{"formula": "HfZr2CN2", "sg": "P-3m1", "case": "P incorporated on the C sublattice (P_{C}), 1 out of 4", "xc": "r2SCAN", "lattice constant a [Å]": 3.298, "lattice constant c [Å]": 8.075, "mean distance from the doped site to its 6 nearest neighbours [Å]": 2.452, "change in volume per atom [%]": 3.477}
{"formula": "Mo3CrN4", "sg": "P-6m2", "case": "neutral Cr-on-Mo antisite (Cr_{Mo}) (site 2 of 2), 32-atom simulation cell, with respect to the elemental phases", "xc": "PBE", "remark": "doubtful", "formation energy [eV]": -0.02}
{"formula": "(11-20) ordered Mg0.5Cd0.5S surface", "sg": "P3m1", "case": "slab thickness = 6.1 Å", "xc": "r2SCAN", "surface energy [J/m2]": 0.56}
{"formula": "K2NaCl3", "sg": "P-3m1", "case": "Cs substituting for K, 1 in 8", "xc": "SevenNet-l3i5+D3(BJ) (machine-learned potential)", "substitution energy [eV]": 0.31}
{"formula": "ZrSnS4", "case": "two-dimensional (2D) nanosheet", "xc": "HSE06", "electron affinity [eV]": 5.97}
{"formula": "WZ AlAs", "xc": "PBE", "lattice constant a [Å]": 4.045, "lattice constant c [Å]": 6.647}
{"formula": "ScInO3", "sg": "R-3", "case": "(0001) surface, 19.4 Å film", "xc": "PBE", "electron affinity [eV]": 3.25}
{"formula": "BiSbSe2Te", "sg": "C2/m", "xc": "PBE0@PBE", "calculated band gap [eV]": 1.11, "experimental value": "BiSbSe2Te (phase not stated): band gap 0.3 eV (single crystal, approximate, bulk gap of topological insulator)"}
{"formula": "MoVTe4", "sg": "Pmma", "xc": "SevenNet-0 (machine-learned potential)", "remark": "doubtful: it includes the strain energy of another functional's geometry", "formation energy [eV/atom]": -0.33}
{"formula": "C40 TaSi2", "xc": "LDA", "density of states within about 0.2 eV of the Fermi level [states/eV per atom]": 0.366}
{"formula": "(100) ordered In0.2Ga0.8As surface", "sg": "Imm2", "case": "slab thickness = 8.3 Å", "xc": "WC", "electron affinity [eV]": 3.94}
{"formula": "tiemannite (HgSe)", "case": "(110) surface, slab thickness = 10.9 Å", "xc": "PBEsol+D3", "remark": "doubtful: it includes the strain energy of another functional's geometry", "surface energy [J/m2]": 0.35}
{"formula": "In3Ga2AlN6", "sg": "P3m1", "case": "Zn incorporated on the In sublattice (Zn_{In}) (site 3 of 3), 1 out of 9", "xc": "PET-OMat-S (machine-learned potential)", "substitution energy [eV]": 0.62}
{"formula": "Ca2Ge", "sg": "Pnma", "case": "(010) surface, 4.8 Å film", "xc": "r2SCAN", "mean distance to the nearest neighbour [Å]": 2.877, "distance between the film's outermost nuclei [Å]": 2.582, "shortest distance between two atoms [Å]": 2.876}
{"formula": "In3P2As", "sg": "P3m1", "case": "neutral vacancy on the In sublattice (V_{In}) (next to 1 As and 3 P), 24-atom simulation cell, with respect to the elemental phases", "xc": "SevenNet-l3i5 (machine-learned potential)", "formation energy [eV]": 2.51}
{"formula": "(110) zincblende CdTe surface", "case": "slab thickness = 7.0 Å", "xc": "PBE", "ionization potential [eV]": 5.28, "experimental value": "ionisation energy 5.78 eV ((110) face, photothreshold)"}
{"formula": "VMoN2", "sg": "P6_3/mmc", "case": "neutral vacancy on the Mo sublattice (v_{Mo}), 32-atom simulation cell, with respect to the elemental phases", "xc": "PET-OMat-S (machine-learned potential)", "formation energy [eV]": 1.92}
{"formula": "Ge5Sn7", "sg": "Pmm2", "case": "As incorporated on the Ge sublattice (As_{Ge}) (site 4 of 5), doped with 10% arsenic", "xc": "PBEsol", "lattice constant a [Å]": 4.365, "lattice constant b [Å]": 4.435, "lattice constant c [Å]": 18.47, "mean distance from the doped site to its 4 nearest neighbours [Å]": 2.639, "change in volume per atom [%]": 0.614}
{"formula": "(10-10) TaTiB2 surface", "sg": "R-3m", "case": "slab thickness = 3.7 Å", "xc": "PBE", "work function [eV]": 3.30}
{"formula": "(11-20) Cd3SSeTe surface", "sg": "P3m1", "case": "slab thickness = 4.3 Å", "xc": "PBEsol", "electron affinity [eV]": 3.67}
{"formula": "NaTlO2", "sg": "R-3m", "case": "In incorporated on the Tl sublattice (In_{Tl}), 1 out of 7", "xc": "r2SCAN", "calculated widest gap near the Fermi level [eV]": 1.164, "calculated gap between filled and empty levels [eV]": 1.164}
{"formula": "WMoN2", "sg": "R3", "xc": "r2SCAN", "density of states within about 0.4 eV of the Fermi level [states/eV per atom]": 0.443}
{"formula": "Pt6CoNiGe4Si4", "sg": "Cm", "xc": "r2SCAN", "remark": "doubtful: it includes the strain energy of another functional's geometry", "energy of mixing from Pt3NiGe2Si2 and Pt3CoGe2Si2 in the Pm structure [meV/atom]": -1.430}
{"formula": "WVO4", "sg": "P-6m2", "xc": "r2SCAN+rVV10", "density of states within about 0.4 eV of the Fermi level [states/eV per atom]": 0.177, "spin polarisation near the Fermi level [%]": -45.44, "largest spin moment on one atom [μB]": 0.758}